DFT results

Within HSE06, an O vacancy near the interface of orthorhombic HfO2(100) on amorphous Al2O3 (4.2 Å from interface 1 in a-Al2O3, coordinated by 3 Al) (remark: one site in one model; not converged with the cell's size; a lower structure may be missing; this method missed its lab check) is found to have an effective correlation energy U (charge +1) of -0.33 eV.